formula & symmetry & system & theory & electron work function [eV] \\
\hline
orthorhombic Cr$_3$AlB$_4$ (chromium aluminum boride) & Pmmm, orthorhombic & (100) slab, terminated by 3 Cr over AlB$_4$ & DFT (r2SCAN) & 4.59 \\
tetragonal Tm$_2$Au$_2$In intermetallic & P4/mbm, tetragonal & (100) slab, terminated by Au over Tm & DFT (r2SCAN) & 4.00 \\
hexagonal EuAuAs (europium gold arsenide) & P6$_3$/mmc, hexagonal & (10$\bar{1}$2) slab, terminated by AuAs over 2 Eu & DFT (r2SCAN) & 3.58 \\
monoclinic CaLa$_5$Te$_6$ (calcium lanthanum telluride) & C2/m, monoclinic & (10$\bar{1}$) slab, terminated by CaLa$_5$Te$_6$ over CaLa$_5$Te$_6$ & r²SCAN+rVV10 & 2.86 \\
tetragonal SmZn$_2$Al$_2$ intermetallic & I4/mmm, tetragonal & (001) slab, terminated by a half layer of Sm over Zn & DFT (r2SCAN) & 2.92 \\
MnCoAl2 & P4/mmm & (001) surface, ending in Mn over Al & DFT (r2SCAN) & 3.60 \\
tetragonal UNi$_2$Ge$_2$ (uranium nickel germanide) & I4/mmm, tetragonal & (101) slab, terminated by a half layer of U over Ni & DFT (r2SCAN) & 3.30 \\
tetragonal SrCa$_2$LaIr intermetallic & P4/mmm, tetragonal & (110) slab, terminated by 2 Ca over SrLaIr & DFT (r2SCAN) & 2.61 \\
Sr2Au3GaAl4 & P-4m2 & (001) surface, ending in half a plane of Sr over Al & DFT (r2SCAN) & 2.68 \\
hexagonal Mg$_5$Rh$_2$ intermetallic & P6$_3$/mmc, hexagonal & (0001) slab, terminated by 3 Mg over Mg$_3$Rh$_4$ & DFT (r2SCAN) & 3.42 \\
orthorhombic Y$_{11}$Ni$_4$In$_9$ intermetallic & Cmmm, orthorhombic & (010) slab, terminated by a half layer of In over 2 Y & DFT (r2SCAN) & 3.64 \\
hexagonal YPt$_2$B (yttrium platinum boride) & P6$_2$22, hexagonal & (0001) slab, terminated by a half layer of B over YPt$_2$ & DFT (r2SCAN) & 4.32 \\
hexagonal ThAuSi (thorium gold silicide) & P$\bar{6}$m2, hexagonal & (0001) slab, terminated by Th over AuSi & DFT (r2SCAN) & 3.51 \\
L12 HfAl$_3$ & - & (100) slab, terminated by HfAl over 2 Al & DFT (r2SCAN) & 4.11 \\
rhombohedral ordered SnTe$_{0.5}$Se$_{0.5}$ & R3m, rhombohedral & (0001) slab, terminated by Se over Sn & r²SCAN+rVV10 & 5.71 \\
MnFeGa & Pnma & (101) surface, ending in Ga over Mn & DFT (r2SCAN) & 4.23 \\